Computed values

B4P3TiV4 (P-6m2) | r²SCAN | r2SCAN resistivity of a square wire of width 8 nm at 300 K: 33.5 uOhm cm
OsZr (Pm-3m) | r²SCAN | r2SCAN resistivity of a square wire of width 8 nm at 300 K: 24.8 uOhm cm
AlLi2Pt (F-43m) | r²SCAN | r2SCAN resistivity of a square wire of width 8 nm at 300 K: 20.1 uOhm cm
SrCu2Ge2 (I4/mmm) | r²SCAN | r2SCAN resistivity of a square wire of width 8 nm at 300 K: 18.1 uOhm cm
BeCuSi (P4/nmm) | r²SCAN | r2SCAN resistivity of a square wire of width 8 nm at 300 K: 15.8 uOhm cm
CuLiPd2 (R-3m) | r²SCAN | r2SCAN resistivity of a square wire of width 8 nm at 300 K: 8.2 uOhm cm
Al2Hf (Fd-3m) | r²SCAN | r2SCAN resistivity of a square wire of width 8 nm at 300 K: 79.2 uOhm cm
ordered Hf0.5Ti0.5Os (P4/mmm) | r²SCAN | r2SCAN resistivity of a square wire of width 8 nm at 300 K: 29.9 uOhm cm